DFT results

1. amorphous In-Ga-Zn oxide (In:Ga:Zn = 10:1:1), O atom (bonded to 2 In and 1 Ga; 3.51 Å from the defect) at an O vacancy (charge +2; the missing O was bonded to 4 In; nearest metals In at 2.1 Å, In at 2.3 Å, In at 2.7 Å, In at 2.9 Å and In at 3.2 Å): LAK on r2SCAN geometries (remark: such values missed their lab check; a learned potential made the glass) oxygen-17 quadrupolar coupling C_Q 2.87 MHz
2. a-InGaZnO4 obtained at a quenching rate of 270 K ps⁻¹, O atom (bonded to 2 In and 3 Zn; to 1 In and 3 Zn without the defect; 1.83 Å from the defect) at interstitial H (charge -1; as a hydroxyl; nearest metals Zn at 2.2 Å, Zn at 2.3 Å, In at 2.5 Å, In at 2.6 Å and In at 2.7 Å): r²SCAN (remark: such values missed their lab check; a learned potential made the glass; metals trap two of the electrons, and in HSE06 such forms are almost never as stable as charge +1; includes a lasting rearrangement of the glass) oxygen-17 quadrupolar coupling C_Q -2.54 MHz, ηQ 0.39
3. amorphous multicomponent oxide with In, Ga and Zn cations in a mole ratio of 1:1:2, O atom (bonded to 2 In and 2 Zn at 1.92 to 2.16 Å), quenched sample no. 4, free of defects: r2SCAN with semicore states (remark: such values missed their lab check; a learned potential made the glass) oxygen-17 quadrupolar coupling C_Q 2.13 MHz
4. amorphous In-Ga oxide (In:Ga = 1:1), O atom (bonded to 3 In and 1 Ga; 2.88 Å from the defect) at an O vacancy holding one H (charge +1; as H on metal; the missing O was bonded to 3 In; nearest metals In at 2.0 Å, In at 2.1 Å, In at 2.5 Å, Ga at 3.2 Å and In at 3.5 Å): r²SCAN (remark: such values missed their lab check; a learned potential made the glass) oxygen-17 quadrupolar coupling C_Q 2.11 MHz, ηQ 0.66
5. amorphous In-Ga-O with In:Ga = 1:2, O atom (bonded to 2 In and 1 Ga; 2.79 Å from the defect) at an O vacancy holding one H (charge -1; as H on metal; the missing O was bonded to 4 In; nearest metals In at 2.0 Å, In at 2.1 Å, In at 2.2 Å, In at 2.8 Å and Ga at 3.3 Å): HSE06 on r2SCAN geometries (remark: such values missed their lab check; a learned potential made the glass; metals trap two of the electrons, and in HSE06 such forms are almost never as stable as charge +1) oxygen-17 quadrupolar coupling C_Q 4.95 MHz
6. amorphous-phase Ga2O3, O atom (neighbours Ga at 1.82 Å (which has 4 O), Ga at 1.89 Å (4 O), Ga at 2.11 Å (5 O); 2.31 Å from the defect) at an O vacancy (charge +2; the missing O was bonded to 4 Ga; nearest metals Ga at 2.1 Å, Ga at 2.2 Å, Ga at 2.3 Å, Ga at 2.4 Å and Ga at 3.3 Å): r²SCAN (remark: such values missed their lab check; a learned potential made the glass) oxygen-17 quadrupolar coupling C_Q 6.36 MHz, ηQ 0.23
7. amorphous Ga-Zn-O with Ga:Zn = 1:1, O atom (bonded to 2 Ga and 1 Zn; 3.60 Å from the defect) at interstitial H (charge +1; as a hydroxyl; nearest metals Ga at 2.4 Å, Ga at 2.4 Å, Ga at 2.9 Å, Ga at 3.1 Å and Ga at 3.7 Å): HSE06 on r2SCAN geometries (remark: such values missed their lab check; a learned potential made the glass) oxygen-17 quadrupolar coupling C_Q 6.74 MHz
8. amorphous multicomponent oxide with In, Ga and Zn cations in a mole ratio of 3:1:2, O atom (bonded to 3 In and 1 Ga; 3.94 Å from the defect) at an O vacancy (charge +2; the missing O was bonded to 3 In and 1 Zn; nearest metals Zn at 1.9 Å, In at 1.9 Å, In at 2.6 Å, In at 2.9 Å and In at 3.0 Å): r²SCAN (remark: such values missed their lab check; a learned potential made the glass; the sign means little, as η is near 1) oxygen-17 quadrupolar coupling C_Q 2.36 MHz, ηQ 0.93
9. amorphous multicomponent oxide with In, Ga and Zn cations in a mole ratio of 1:2:1, O atom (bonded to 1 Ga and 2 Zn; 3.72 Å from the defect) at interstitial H (charge +1; as a hydroxyl; nearest metals Zn at 2.5 Å, Zn at 2.5 Å, Zn at 2.5 Å, Ga at 3.2 Å and Ga at 3.2 Å): LAK on r2SCAN geometries (remark: such values missed their lab check; a learned potential made the glass) oxygen-17 quadrupolar coupling C_Q 2.94 MHz
10. amorphous In-Zn-O with In:Zn = 2:1, O atom (bonded to 4 In; 1.73 Å from the defect) at interstitial H (charge -1; as a hydroxyl; nearest metals In at 2.3 Å, Zn at 2.3 Å, In at 2.4 Å, In at 2.5 Å and In at 2.9 Å): HSE06 on r2SCAN geometries (remark: such values missed their lab check; a learned potential made the glass; it may ionize in a larger cell; metals trap two of the electrons, and in HSE06 such forms are almost never as stable as charge +1; includes a lasting rearrangement of the glass) oxygen-17 quadrupolar coupling C_Q -1.92 MHz
11. amorphous In-Ga-O with In:Ga = 3:1, O atom (bonded to 2 In and 1 Ga at 1.82 to 2.10 Å), quenched sample no. 2, free of defects: LAK on r2SCAN geometries (remark: such values missed their lab check; a learned potential made the glass) oxygen-17 quadrupolar coupling C_Q 4.39 MHz
12. amorphous multicomponent oxide with In, Ga and Zn cations in a mole ratio of 2:1:1, O atom (bonded to 4 In at 2.11 to 2.28 Å), quenched sample no. 4, free of defects: HSE06 on r2SCAN geometries (remark: such values missed their lab check; a learned potential made the glass; the sign means little, as η is near 1) oxygen-17 quadrupolar coupling C_Q 2.70 MHz